HSE06-D3(BJ)//r2SCAN+rVV10 gives the etch step (*Ge)2(*SiH)Ge(OH) + H2O(g) + H2O(g) → (*Ge)2Ge(OH)2 + *SiH2 + H2O(g) (H2O breaking the Ge-Si dimer bond, with a second H2O as the proton's relay) on Si₀.₅Ge₀.₅(100)-(2×1) with one H per dimer atom (1.22 nm² slab cell) (remark: r2SCAN+rVV10 missed its lab check on barriers; a higher saddle may lie on the way; a lower path may exist; one random arrangement of the alloy; the saddle covers only part of the step) an activation energy E_a, referenced to the adsorbed state of 1.44 eV, a transition-state energy relative to the separated reactants of 0.60 eV and an energy barrier of the back reaction from the adsorbed products of 1.10 eV.